Calculations on a (110)-oriented surface of InAg2Y3 (P4/mmm, no. 123) (slab thickness = 5.1 Å) with HSE06 yield a calculated bandgap energy of 0.0 eV.
With GGA-PBEsol, we obtain for a (010)-oriented surface of Ag2BaTe2 (Pnma, no. 62) (slab thickness = 6.9 Å) a calculated bandgap energy of 0.9 eV.
With HISS, we obtain for a (110) film of MoNi2Zn (about 7 Å thick, with W for the outermost Mo) a calculated bandgap energy of 0.0 eV.
With HISS, we obtain for a (010)-oriented surface of Al8CuRu3 (Immm, no. 71) (slab thickness = 4.2 Å) a calculated bandgap energy of 0.0 eV.